We ran r2SCAN+U on tetragonal Sr2NiMoO6 (temperature: 300 K) and found that its lattice thermal conductivity along the a axis is 2.4 W m⁻¹ K⁻¹, its b-axis lattice thermal conductivity is 2.4 W m⁻¹ K⁻¹ and its κL along c is 2.9 W m⁻¹ K⁻¹.
When Bi6MoO12 [R-3] is calculated with r²SCAN, the minimum Mo–O interatomic distance is 1.93 angstrom and the minimum Bi–O interatomic distance is 2.16 angstrom.
We ran HSE06 + spin-orbit coupling on valence-band holes in As2O5 [P212121] (remark: The holes are so heavy that they may hop rather than move in bands, which the calculation assumes) and found that its thermopower S with 1e+18 carriers/cm³ at room temperature is 752 uV/K, its thermopower S with 1e+19 carriers/cm³ at room temperature is 554 uV/K, its thermopower S with 1e+20 carriers/cm³ at room temperature is 356 uV/K and its thermopower S with 1e+21 carriers/cm³ at room temperature is 161 uV/K.
When Ba4MnSb3O12 [Im-3m] is calculated with r2SCAN+U, the rms atomic displacement of barium per Cartesian direction at 0 K is 0.036 angstrom, the rms atomic displacement of manganese per Cartesian direction at 0 K is 0.042 angstrom, the rms atomic displacement of antimony per Cartesian direction at 0 K is 0.029 angstrom and the rms atomic displacement of oxygen per Cartesian direction at 0 K is 0.062 angstrom.
We ran r2SCAN + spin-orbit coupling on valence-band holes in half-Heusler TiPdSn (remark: The undoped crystal's own electrons and holes change the coefficient by 10 μV/K or more up to 10¹⁹ per cm³ at 600 K and up to 10²⁰ at 900 K, and the second set's often at heavier doping and lower temperature too. Those values, of which some even have their sign reversed, hang on the gap, and on giving electrons and holes the same relaxation time. HSE06 gives these bands a gap of 0.71 eV) and found that its thermopower S with 1e+18 carriers/cm³ at 600 K is 79 uV/K, its thermopower S with 1e+19 carriers/cm³ at 600 K is 476 uV/K, its thermopower S with 1e+20 carriers/cm³ at 600 K is 339 uV/K and its thermopower S with 1e+21 carriers/cm³ at 600 K is 159 uV/K.
We ran r2SCAN + spin-orbit coupling on electron carriers in NbSiAs [P4/nmm] (remark: The undoped crystal's own electrons and holes change the coefficient by 10 μV/K or more up to 10²¹ per cm³ at 300 K, up to 10²¹ at 600 K and up to 10²¹ at 900 K, and the second set's often at heavier doping and lower temperature too. Those values, of which some even have their sign reversed, hang on the overlap, and on giving electrons and holes the same relaxation time. r2SCAN can close a real gap. HSE06 gives these bands no gap) and found that its thermopower S with 1e+18 carriers/cm³ at room temperature is 4 uV/K, its thermopower S with 1e+19 carriers/cm³ at room temperature is 3 uV/K, its thermopower S with 1e+20 carriers/cm³ at room temperature is -1 uV/K and its thermopower S with 1e+21 carriers/cm³ at room temperature is -30 uV/K.
When half-Heusler TiIrSb is calculated with r²SCAN, the maximum thickness-shear electromechanical coupling coefficient k² is 5.4 %, the maximum e31,f is 1.11 C m⁻² and the energy harvesting figure of merit in the optimum orientation is 5.6 GPa.
We ran r2SCAN + spin-orbit coupling on valence-band holes in CaMgZnF6 [P-31c] (remark: The holes are so heavy that they may hop rather than move in bands, which the calculation assumes) and found that its thermopower S with 1e+18 carriers/cm³ at 600 K is 884 uV/K, its thermopower S with 1e+19 carriers/cm³ at 600 K is 686 uV/K, its thermopower S with 1e+20 carriers/cm³ at 600 K is 487 uV/K and its thermopower S with 1e+21 carriers/cm³ at 600 K is 288 uV/K.